Calculated properties

Fe3O4 (space group R-3) | r²SCAN+U | K_0 111 GPa [measured: Fe3O4 (magnetite, Fd-3m): bulk modulus 180 GPa (single crystal, isothermal, natural crystal, single-crystal X-ray diffraction)]
SrCu3O3 (space group P1) | the learned potential PET-MAD, at its own relaxed structure and not DFT's | mean atomic volume of the MLFF-optimized structure 14.10 Å3/atom | formation energy ΔE_f with structures relaxed and evaluated by a machine-learned interatomic potential -1.234 eV per atom | ML-potential decomposition energy (negative if stable, all structures relaxed with the same potential) 83 meV per atom